First-principles data

Cs2NaRhCl4 (space group P4/mmm, no. 123) was studied in HSEsol, where its formation energy per atom equals -1.53 eV per atom.